First-principles data

Formula; Space group; System; Method; Remark; Result
LaTl₅Te₄; C2/m; -; DFT-PBEsol; -; "direction-averaged hole mass mh (harmonic mean) 0.368 m0; shear modulus (VRH average) 6.53 GPa; polycrystalline Young's modulus (Hill) 17.99 GPa; ν_VRH 0.378; longitudinal sound velocity vl (polycrystalline) 2.066 km s⁻¹"
ZrSn₄S₁₀; C2/m; free-standing 2D crystal, 1L; rVV10; -; direction-averaged hole mass mh (harmonic mean) 0.383 m0
RbLiBr₂; P4/nmm; -; TASK; doubtful; direction-averaged hole mass mh (harmonic mean) 0.906 m0
GaB2N3; Amm2; -; rev-vdW-DF2; -; direction-averaged hole mass mh (harmonic mean) 2.013 m0